First-principles data

Sc2S2Te(010) (space group Immm, No. 71), slab thickness = 10.1 Å; EV93; calculated smallest direct gap: 1.585 eV